Simulation summary

A Zn atom (bonded to 3 O at 1.81 to 2.01 Å) in underdense amorphous InGaZnO4 of density 4.75 g/cm³ (non-defective cell, melt-quench realization 8) was studied in HSE06 on r2SCAN geometries (remark: such values missed their lab check; a learned potential made the glass; the sign means little, as η is near 1), where its quadrupole coupling C_Q of ⁶⁷Zn equals -50.3 MHz.